Crystal, Space group, Case, Theory, Remark, First-peak true compressive stress of the perfect crystal [GPa], Compressive ε_eng at σ_peak [%]
InAs, F-43m, "in compression along [111], other stresses relaxed", RPBE, not checked against measurements; in r2SCAN an instability sets in before the peak, 11.8, 22
carborundum (SiC), #216, "compressive loading in the [110] direction, uniaxial stress state", RPBE, not checked against measurements; in r2SCAN an instability sets in before the peak, 120.3, 20